Compound & Space group & Functional & Result \\
\hline
monoclinic NbMoSe5 & P2_1/m & r2SCAN+rVV10 & exfoliation energy (E_exf) 23.0 meV/Å^2; E_exf per atom 58 meV/atom; monolayer density of states at the Fermi level 0.18 per eV per atom; monolayer work function 4.48 eV; monolayer thickness excluding van der Waals radii 7.69 Å \\
monoclinic TlYBr4 & C2/m & r2SCAN+rVV10 & exfoliation energy (E_exf) 11.1 meV/Å^2; E_exf per atom 64 meV/atom; monolayer ionization potential 6.76 eV; χ (monolayer) 3.65 eV \\
monoclinic MnCrCl6 & C2 & r2SCAN+U+rVV10 & exfoliation energy (E_exf) 12.7 meV/Å^2; E_exf per atom 50 meV/atom; monolayer ionization potential 7.42 eV; χ (monolayer) 6.76 eV; monolayer thickness excluding van der Waals radii 2.82 Å \\
monoclinic Pt2SnS6 & C2/m & r2SCAN+rVV10 & exfoliation energy (E_exf) 19.4 meV/Å^2; E_exf per atom 71 meV/atom; monolayer ionization potential 6.45 eV \\